Calculated properties

Crystal & System & Method & Remark & Thermochemical threshold energy at 0 K [eV] \\
\hline
gas-phase dissociative electron attachment e⁻ + La(NMe2)2(OH) → La(NMe2)(OH)⁻ + NMe2 & - & PBE0-D3(BJ)//ωB97X-D3(BJ) & not checked against measurements & 2.67 \\
gas-phase dissociative ionization e⁻ + Zr(SiH3)(NMe2)3 → Zr(NMe2)3⁺ + SiH3 + 2 e⁻ & - & PBE0-D3(BJ)//ωB97X-D3(BJ) & not checked against measurements & 7.97 \\
electron-induced cleavage of a free Cr(CO)5(PH3) molecule into neutral Cr(CO)4(PH3), the CO⁺ fragment ion and 2 outgoing electrons & - & B2GP-PLYP-D3(BJ)//ωB97X-D3(BJ) & not checked against measurements & 16.09 \\
gas-phase dissociative ionization e⁻ + ZnEt(SMe) → ZnEt + SMe⁺ (rearranged) + 2 e⁻ & - & ωB97M-V//ωB97X-D3(BJ) & not checked against measurements & 11.19 \\
gas-phase dissociative electron attachment e⁻ + Si(OMe)3(acac) → Si(OMe)2(acac) + OCH3⁻ & acac: acetylacetonato & B2GP-PLYP-D3(BJ)//ωB97X-D3(BJ) & not checked against measurements & 1.56 \\
the gas-phase dissociative ionization e⁻ + BMe2(dmp) → BMe(dmp)⁺ + CH3 + 2 e⁻ & dmp: 3-dimethylaminopropyl & B2GP-PLYP-D3(BJ)//ωB97X-D3(BJ) & not checked against measurements & 8.00 \\
the gas-phase dissociative ionization e⁻ + GeF(hmds) → GeF⁺ + hmds + 2 e⁻ & hmds: bis(trimethylsilyl)amido & B2GP-PLYP-D3(BJ)//ωB97X-D3(BJ) & not checked against measurements & 11.68 \\
process LaCl3(CO)(g) + e⁻ → LaCl2(CO)(g) + Cl⁺(g) + 2e⁻ & - & CCSD(T)//ωB97X-D3(BJ) & not checked against measurements & 17.92 \\